AlSiS3 (space group Cmc21), gap: HSE06
functional: r²SCAN with the gap of HSE06, with independent particles
largest principal refractive index in the long-wavelength limit: 2.57
oscillator energy in the single-oscillator model of refractive index dispersion: 6.4 eV

BiMgO(BO3) (space group Pnma)
functional: r²SCAN with the gap of HSE06, with independent particles
largest principal refractive index in the long-wavelength limit: 2.05
oscillator energy in the single-oscillator model of refractive index dispersion: 8.1 eV

BiBeSiBO6 (space group Pca21)
functional: r²SCAN with the gap of HSE06, with independent particles
largest principal refractive index in the long-wavelength limit: 1.93
oscillator energy in the single-oscillator model of refractive index dispersion: 9.2 eV

BeTe (space group F-43m), gap: G0W0
functional: r²SCAN with the gap of G0W0 from r²SCAN, with independent particles
largest principal refractive index in the long-wavelength limit: 2.52
oscillator energy in the single-oscillator model of refractive index dispersion: 7.1 eV

Li2CaTiO4 (space group I-42m), gap: own
functional: r²SCAN, with independent particles
largest principal refractive index in the long-wavelength limit: 1.95
oscillator energy in the single-oscillator model of refractive index dispersion: 8.4 eV

BaSiO3 (space group R-3m)
functional: r²SCAN with the gap of HSE06, with independent particles
largest principal refractive index in the long-wavelength limit: 1.88
oscillator energy in the single-oscillator model of refractive index dispersion: 12.4 eV

HfTa3SiB3O16 (space group P-4m2)
functional: r²SCAN with the gap of HSE06, with independent particles
largest principal refractive index in the long-wavelength limit: 2.10
oscillator energy in the single-oscillator model of refractive index dispersion: 10.2 eV

zinc blende BP (space group F-43m)
functional: r²SCAN with the gap of HSE06, with independent particles
largest principal refractive index in the long-wavelength limit: 2.83
oscillator energy in the single-oscillator model of refractive index dispersion: 7.2 eV